We ran HSE on a complex of magnesium substituting for titanium and a hydrogen interstitial in tetragonal strontium titanium oxide (charge 0, spin 1/2, about C1 symmetry, nucleus: O with 1 Ti at 2.02 Å, 1 Mg at 2.05 Å and 3 Sr at 2.77 to 2.81 Å, with the most spin) (remark: this charge is never the stable one; some of the distortion may be the host's own) and found that its net p spin on the atom (in its PAW sphere) is 0.608 electrons.
When a complex of beryllium substituting for aluminum and titanium substituting for aluminum in 2H-aluminium nitride (charge +1, spin 1/2, about Cs symmetry, nucleus: Be with 3 N at 1.70 to 1.78 Å, part of the defect, 2.56 Å from the atom with the most spin) is calculated with HSE, the net p spin on the atom (in its PAW sphere) is -0.001 electrons.